{"compound": "NH2- and NH-bearing amorphous Si3N4 in reconstructed form, with HCl added at 0.9 per nm²", "system": "recoil ejection of Cl from the surface, Cl atom 0.42 Å below the topmost atom, with 1 Cl-Si bond to the surface, recoil along the outward surface normal, 1.16 nm² cell, 0 K", "method": "r2SCAN molecular dynamics", "remark": "not checked against measurements; a learned potential made the glass", "estimated residual outward kinetic energy of Cl after escape, for a recoil energy of 7.32 eV [eV]": 1.63}